Relaxed structures from a DFT study of interstitial C near the interface of nitrided SiO2 on the polar faces of 4H-SiC

They can include metastable forms and reference structures, such as a clean host or a free molecule. Learned potentials proposed many of the starting structures, and made any amorphous part.

A periodic cell (C167H6N26O124Si244, charge -2), relaxed in HSE06:
567
Lattice="10.6704 11.089 0 -11.524 11.089 0 -0.4669 -0.38 26.8402" pbc="T T T"
C -3.535 11.774 0.559
C 7.562 11.825 0.562
C 3.301 7.302 0.711
C 0.216 7.945 0.697
C -9.48 13.166 0.734
C 1.597 13.159 0.733
C 2.863 18.392 0.716
C -0.206 19.075 0.686
C -0.959 2.959 0.824
C -4.762 6.528 0.777
C -1.408 14.024 0.817
C -5.173 17.626 0.766
C 1.228 5.067 0.886
N -2.717 8.782 0.918
N 8.381 8.862 0.884
N -5.692 9.567 0.901
N 5.41 9.588 0.896
N -0.543 10.958 0.91
N 10.555 11.009 0.915
N -6.515 12.468 0.944
C 0.776 16.169 0.887
N -2.245 17.047 0.883
N -1.842 5.831 1.032
N -8.642 10.27 0.956
N 2.454 10.257 0.97
N 4.579 12.482 0.954
N -4.426 14.688 0.98
N 6.67 14.717 0.996
N -7.317 15.384 0.994
N 3.763 15.385 1.002
Si -6.074 7.861 1.324
Si 5.039 7.87 1.313
Si -1.041 9.281 1.319
Si -3.993 10 1.294
Si 7.107 10.05 1.279
Si -1.805 12.204 1.338
Si 9.311 12.247 1.333
Si -1.469 20.414 1.309
Si 0.78 3.343 1.449
Si 2.964 5.522 1.447
Si -3.048 7.079 1.433
Si 2.001 8.557 1.355
Si -6.957 10.768 1.392
Si 4.139 10.772 1.396
Si -9.935 11.433 1.383
Si 1.144 11.419 1.391
Si -4.828 12.985 1.379
Si 6.251 13.014 1.377
Si -7.743 13.688 1.393
Si 3.323 13.69 1.393
Si -2.74 15.34 1.358
Si -3.46 18.234 1.394
Si 1.568 19.661 1.351
Si -2.319 4.149 1.46
Si -0.15 6.251 1.49
Si 0.316 14.441 1.452
Si -5.657 15.872 1.464
Si 5.409 15.878 1.464
Si 2.505 16.618 1.455
Si -0.585 17.389 1.496
C -2.616 15.696 3.085
C -6.109 7.768 3.229
C 4.995 7.794 3.219
C 1.996 8.499 3.247
C -0.952 9.179 3.224
C -3.975 9.988 3.219
C 7.118 10.1 3.199
C -1.84 12.073 3.216
C 9.261 12.247 3.232
C 1.585 19.617 3.244
C -1.389 20.372 3.219
C 0.764 3.337 3.312
C -2.26 4.093 3.322
C 2.896 5.57 3.311
C -0.106 6.269 3.337
C -3.116 7.042 3.304
C -6.971 10.716 3.271
C 4.134 10.75 3.276
C -9.934 11.487 3.268
C 1.132 11.475 3.276
C -4.845 12.857 3.253
C 6.276 12.975 3.264
C -7.781 13.688 3.284
C 3.274 13.689 3.282
C 0.298 14.428 3.299
C -5.649 15.925 3.316
C 5.426 15.925 3.326
C 2.451 16.663 3.317
C -0.491 17.461 3.334
C -3.562 18.304 3.261
Si 0.309 1.613 3.899
Si 2.479 3.831 3.927
Si -0.537 4.553 3.939
Si -3.542 5.324 3.942
Si 4.602 6.067 3.918
Si 1.602 6.785 3.923
Si -1.396 7.505 3.923
Si -4.404 8.275 3.886
Si 6.692 8.378 3.866
Si -7.392 9.008 3.885
Si 3.709 9.015 3.879
Si 0.72 9.736 3.888
Si -2.243 10.392 3.864
Si 8.839 10.512 3.855
Si -5.281 11.178 3.9
Si 5.839 11.266 3.896
Si -8.224 11.967 3.909
Si 2.839 11.968 3.909
Si -0.187 12.707 3.909
Si 7.979 13.453 3.906
Si -6.037 14.173 3.926
Si 4.986 14.192 3.916
Si 1.999 14.925 3.923
Si -0.981 15.693 3.937
Si -3.97 16.579 3.884
Si 4.146 17.152 3.926
Si 1.177 17.918 3.922
Si -1.823 18.663 3.906
Si 0.305 20.846 3.883
Si -3.173 13.081 4.053
C -2.658 14.698 4.143
C 0.304 1.61 5.79
C 2.459 3.833 5.811
C -0.541 4.557 5.817
C -3.541 5.315 5.82
C 4.583 6.067 5.801
C 1.592 6.787 5.811
C -1.402 7.504 5.809
C -4.406 8.259 5.791
C 6.691 8.319 5.775
C -7.393 8.995 5.792
C 3.71 9.008 5.785
C 0.726 9.728 5.787
C -2.248 10.402 5.773
C 8.836 10.495 5.762
C -5.282 11.175 5.803
C 5.843 11.245 5.795
C -8.229 11.963 5.803
C 2.855 11.965 5.801
C -0.153 12.691 5.802
C 7.985 13.443 5.798
C -6.064 14.17 5.812
C 5.001 14.186 5.803
C 2.02 14.921 5.806
C -0.901 15.728 5.825
C -3.985 16.491 5.769
C 4.15 17.147 5.81
C 1.175 17.903 5.812
C -1.832 18.65 5.799
C 0.304 20.836 5.783
C -3.166 13.183 5.944
Si -2.697 15.079 6.025
Si 0.748 3.331 6.415
Si -2.261 4.081 6.414
Si 2.889 5.564 6.418
Si -0.119 6.288 6.419
Si -3.117 7.037 6.428
Si -6.109 7.776 6.428
Si 5.003 7.789 6.415
Si 2.011 8.512 6.427
Si -0.97 9.22 6.425
Si -3.971 9.977 6.416
Si 7.126 10.016 6.409
Si -6.97 10.709 6.428
Si 4.136 10.735 6.416
Si -9.937 11.462 6.404
Si 1.141 11.463 6.401
Si 9.266 12.204 6.398
Si 6.276 12.957 6.423
Si -7.775 13.69 6.416
Si 3.292 13.693 6.414
Si 0.29 14.445 6.405
Si -5.636 15.924 6.406
Si 5.42 15.912 6.43
Si 2.438 16.653 6.416
Si -0.544 17.415 6.424
Si -3.543 18.157 6.414
Si 1.58 19.605 6.431
Si -1.406 20.356 6.41
Si -1.829 12.108 6.462
Si -4.848 12.877 6.485
C -2.705 15.159 8.195
C -1.406 1.107 8.279
C 0.741 3.334 8.299
C -2.268 4.087 8.287
C -5.251 4.82 8.32
C 2.885 5.56 8.299
C -0.127 6.3 8.297
C -3.115 7.038 8.323
C -6.108 7.773 8.322
C 4.997 7.779 8.311
C -9.096 8.513 8.333
C 2.01 8.507 8.328
C -0.97 9.243 8.322
C -3.971 9.983 8.314
C 7.129 10.001 8.306
C -6.966 10.719 8.329
C 4.141 10.727 8.315
C 1.159 11.446 8.287
C -9.939 11.454 8.288
C -1.815 12.155 8.328
C 6.279 12.954 8.314
C -7.788 13.689 8.299
C 3.304 13.691 8.296
C 0.306 14.422 8.295
C -5.668 15.91 8.303
C 2.447 16.65 8.299
C -0.561 17.412 8.301
C -3.54 18.142 8.311
C -1.404 20.357 8.31
C -4.844 12.928 8.36
Si -1.457 13.936 8.828
Si -1.001 2.837 8.866
Si -3.967 3.593 8.937
Si 1.173 5.092 8.891
Si -1.825 5.801 8.935
Si -4.827 6.544 8.947
Si -2.682 8.766 8.944
Si 5.424 9.494 8.941
Si -11.639 10.984 8.934
Si -3.536 11.709 8.945
Si 7.561 11.72 8.933
Si 4.568 12.456 8.937
Si -9.484 13.166 8.888
Si 1.599 13.167 8.882
Si -4.363 14.68 8.898
Si -7.364 15.414 8.94
Si 3.711 15.415 8.947
Si 0.725 16.183 8.88
Si -2.268 16.852 8.879
Si -5.242 17.631 8.93
Si -3.108 19.858 8.934
Si -7.816 7.276 8.957
Si 3.296 7.277 8.953
Si 0.298 8.012 8.957
Si -5.68 9.491 8.952
Si -8.671 10.23 8.962
Si 2.432 10.233 8.953
Si -0.532 10.968 8.958
Si -6.537 12.447 8.963
Si -0.142 19.11 8.955
C -1.011 2.835 10.716
C 1.619 13.151 10.747
C -1.443 13.919 10.699
C 0.737 16.194 10.747
C -3.959 3.597 10.833
C 1.17 5.104 10.753
C -1.823 5.798 10.838
C -4.822 6.542 10.845
C -2.681 8.775 10.841
C 5.416 9.483 10.845
C -11.633 10.993 10.842
C -3.537 11.713 10.843
C 7.562 11.723 10.832
C 4.566 12.453 10.835
C -9.477 13.154 10.751
C -4.386 14.681 10.818
C -2.255 16.883 10.812
C -5.247 17.632 10.833
C -3.108 19.87 10.832
C -7.82 7.267 10.867
C 3.283 7.267 10.863
C 0.283 8.01 10.867
C -5.686 9.48 10.855
C -8.678 10.225 10.875
C 2.427 10.224 10.868
C -0.527 10.98 10.858
C -6.541 12.447 10.854
C -7.374 15.414 10.855
C 3.719 15.416 10.859
C -0.15 19.108 10.866
Si 0.734 3.332 11.14
Si 0.296 14.419 11.126
Si -1.388 1.143 11.432
Si -2.231 4.062 11.434
Si -3.106 7.045 11.435
Si 7.121 9.998 11.447
Si -1.813 12.232 11.425
Si -4.825 12.963 11.431
Si 6.272 12.961 11.436
Si -2.66 15.149 11.413
Si -3.528 18.129 11.416
Si -5.235 4.82 11.476
Si 2.85 5.537 11.484
Si -0.117 6.272 11.487
Si -6.115 7.748 11.492
Si 4.991 7.747 11.484
Si -9.118 8.491 11.487
Si 1.989 8.491 11.483
Si -0.976 9.275 11.479
Si -3.979 9.996 11.456
Si -6.962 10.721 11.468
Si 4.142 10.723 11.456
Si -9.935 11.483 11.502
Si 1.167 11.48 11.502
Si -7.82 13.689 11.463
Si 3.274 13.687 11.456
Si -5.651 15.905 11.463
Si 2.411 16.626 11.484
Si -0.557 17.36 11.469
Si -1.408 20.369 11.472
C 0.734 3.327 12.865
C 0.306 14.413 12.854
C -1.371 1.171 13.333
C -3.099 7.056 13.302
C -3.989 10.005 13.344
C 7.109 10.009 13.336
C -1.797 12.258 13.331
C -4.842 12.972 13.307
C 6.255 12.973 13.307
C -2.621 15.136 13.344
C -3.523 18.146 13.288
C -2.194 4.048 13.354
C -5.193 4.83 13.394
C 2.825 5.5 13.426
C -0.128 6.248 13.444
C -6.131 7.717 13.417
C 4.97 7.719 13.409
C -9.132 8.481 13.376
C 1.968 8.481 13.372
C -0.986 9.308 13.39
C -6.963 10.707 13.359
C 4.136 10.71 13.35
C -7.838 13.702 13.374
C 3.259 13.7 13.368
C -5.616 15.919 13.387
C 2.394 16.588 13.427
C -0.559 17.337 13.434
C -1.414 20.402 13.385
C -9.934 11.505 13.494
C 1.166 11.504 13.494
Si 0.357 1.839 13.888
Si -2.692 2.357 13.917
Si 2.21 3.735 13.88
Si -0.374 4.38 13.89
Si -3.433 5.329 13.919
Si -7.417 8.978 13.929
Si 3.685 8.979 13.922
Si -2.295 10.555 13.939
Si 8.801 10.553 13.938
Si 5.827 11.249 13.937
Si -5.27 11.25 13.94
Si -0.071 12.928 13.881
Si -3.117 13.447 13.912
Si 1.778 14.822 13.873
Si -0.804 15.467 13.877
Si -3.856 16.418 13.908
Si -1.847 18.668 13.945
Si 4.555 5.959 14.045
Si -1.42 7.58 13.953
Si -4.4 8.261 13.967
Si 6.702 8.26 13.955
Si -8.191 11.978 14.003
Si 2.907 11.977 13.999
Si -6.101 14.217 13.982
Si 4.991 14.215 13.983
Si -6.55 5.958 14.05
Si 1.567 6.729 14.078
Si -10.382 9.742 14.063
Si 0.718 9.742 14.062
Si 1.133 17.816 14.077
C 0.731 3.3 15.178
C 0.303 14.389 15.169
H -4.384 8.251 15.448
H 6.718 8.256 15.436
O -3.135 5.452 15.534
O 3.487 8.936 15.547
O -3.563 16.544 15.525
O -2.711 2.192 15.558
O -7.614 8.932 15.553
O -2.548 10.742 15.576
O 8.546 10.741 15.574
O -7.884 12.063 15.629
O 3.214 12.06 15.625
O -3.135 13.283 15.555
O 4.55 5.675 15.689
N -1.587 7.775 15.669
N -5.224 11.505 15.685
N 5.871 11.503 15.683
N -6.149 14.196 15.748
N 4.946 14.194 15.748
O 4.121 16.762 15.694
N -2.015 18.865 15.663
N 0.738 9.427 15.811
N 0.307 20.516 15.812
N 1.63 6.795 15.861
N 1.196 17.881 15.862
Si -3.603 11.85 16.179
Si 7.492 11.846 16.179
H 0.714 3.272 16.266
Si -8.974 8.433 16.28
Si 2.13 8.437 16.279
Si -6.466 12.56 16.283
Si 4.629 12.557 16.283
H 0.287 14.362 16.257
Si -2.105 6.321 16.425
Si -2.535 17.411 16.42
O -0.736 5.446 16.704
Si -0.614 8.775 16.691
Si -6.511 15.585 16.725
Si 4.586 15.583 16.727
O -1.169 16.535 16.707
Si -1.045 19.864 16.69
Si 0.611 6.261 17.176
Si 0.178 17.349 17.179
O -4.974 5.175 17.708
O -2.873 6.768 17.746
O 0.03 7.686 17.721
O -5.404 16.269 17.707
O -3.305 17.862 17.739
O -0.402 18.775 17.721
O -8.524 8.434 17.811
O 2.58 8.441 17.809
O -1.31 9.697 17.824
O -3.609 11.962 17.76
O 7.485 11.961 17.759
O -7.597 15.021 17.835
O 3.501 15.021 17.838
O -1.739 20.787 17.824
O -6.618 12.609 17.9
O 4.475 12.607 17.9
Si -4.218 6.347 18.517
Si -4.645 17.438 18.517
O 1.153 5.663 18.608
O 0.724 16.752 18.612
O -5.134 7.672 18.69
O 5.965 7.675 18.701
Si -7.525 13.675 18.746
Si 3.57 13.673 18.748
O 0.279 0.664 18.827
O -0.151 11.754 18.826
O -9.008 13.075 18.951
O 2.085 13.078 18.951
Si -1.082 10.478 19.213
Si -1.509 21.568 19.214
Si -8.638 8.857 19.347
Si 2.462 8.863 19.345
O -5.07 10.336 19.301
O 6.027 10.34 19.305
Si -3.903 11.468 19.256
Si 7.194 11.47 19.258
O -9.032 10.424 19.377
O 2.066 10.428 19.376
Si -9.804 11.834 19.565
Si 1.29 11.837 19.565
Si -5.565 8.839 19.728
Si 5.533 8.843 19.736
O -2.527 10.831 19.765
O 8.571 10.836 19.766
O -3.655 5.812 19.927
O -4.081 16.895 19.923
Si 0.679 6.384 20.023
O -7.155 8.776 19.968
O 3.942 8.782 19.972
Si 0.247 17.47 20.03
O -0.957 6.213 20.123
O 1.426 7.845 20.078
O -4.112 12.809 20.127
O 6.986 12.813 20.126
O -1.389 17.298 20.115
O 0.998 18.931 20.084
O -6.909 13.873 20.217
O 4.184 13.869 20.22
O -0.376 9.835 20.561
O -0.807 20.926 20.566
Si -2.294 5.512 20.749
Si -2.721 16.596 20.747
O -2.176 3.883 20.841
O -2.604 14.967 20.845
O -4.886 8.463 21.135
O 6.208 8.477 21.146
O -10.106 11.973 21.162
O 0.985 11.975 21.162
Si -3.187 2.705 21.325
Si -3.612 13.786 21.328
O 1.188 5.679 21.394
O 0.741 16.77 21.409
Si -6.4 13.698 21.738
Si 4.696 13.701 21.741
Si -10.89 10.704 21.832
Si 0.208 10.7 21.83
O -4.982 14.47 21.877
O 6.113 14.478 21.871
O -2.533 6.104 22.221
O -3.479 10.407 22.151
O 7.627 10.416 22.159
O -6.08 12.165 22.168
O 5.024 12.169 22.17
O -2.956 17.195 22.216
O -2.467 1.841 22.49
Si -4.485 9.204 22.496
Si 6.623 9.211 22.506
O -2.891 12.915 22.487
O -7.537 14.209 22.746
O -0.571 0.088 22.77
O -9.842 9.941 22.802
O 1.265 9.942 22.794
O -1.002 11.156 22.77
O 3.564 14.209 22.754
Si 1.291 5.786 23
Si -2.56 11.415 23.006
Si 8.541 11.431 23.008
Si 0.846 16.872 23.018
O -5.767 9.817 23.251
O 5.351 9.83 23.274
O -3.758 8.143 23.423
O 7.355 8.147 23.422
O 1.84 4.371 23.515
Si -3.362 6.595 23.498
O 2.333 6.925 23.46
Si -6.232 11.328 23.547
O 1.418 15.46 23.52
Si -3.783 17.684 23.495
O 1.89 18.016 23.467
Si 4.873 11.339 23.553
O -4.689 5.694 23.699
O -0.095 6.115 23.747
O -5.119 16.791 23.681
O -0.532 17.187 23.779
O -7.794 11.309 23.867
O 3.311 11.31 23.87
Si 3.187 3.668 24.029
Si 2.759 14.753 24.038
Si -9.061 10.373 24.164
Si 2.042 10.373 24.16
O -6.519 7.317 24.648
O -2.916 11.086 24.562
O 8.185 11.119 24.569
O 4.586 7.324 24.653
O 4.196 4.694 24.758
Si -5.809 5.871 24.841
Si 5.293 5.874 24.832
O -2.445 6.548 24.804
Si -8.111 7.531 24.799
Si 2.995 7.532 24.796
O -5.377 11.949 24.788
O 5.722 11.98 24.791
O 3.773 15.772 24.775
O -2.88 17.627 24.806
O -8.533 9.066 24.921
O 2.567 9.064 24.916
Si -0.963 6.057 25.114
O -10.006 11.245 25.129
O 1.097 11.236 25.128
O -8.875 13.639 25.061
O 2.219 13.633 25.067
O -0.04 2.181 25.236
O -0.471 13.247 25.219
Si -1.406 17.133 25.152
O -3.239 13.43 25.35
O -2.807 2.378 25.362
O -1.114 4.48 25.483
Si -3.918 11.939 25.535
Si 7.182 11.974 25.535
O -1.553 15.54 25.473
Si 1.437 1.671 25.703
Si 1.003 12.75 25.704
Si -1.783 13.98 25.845
Si -1.35 2.924 25.852
O 2.564 6.73 26.141
O -0.282 7.141 26.14
O 2.14 17.817 26.146
O -0.705 18.261 26.131
O -5.007 5.901 26.23
O -5.434 16.978 26.22
H 0.801 4.69 26.637
H 0.355 15.789 26.638
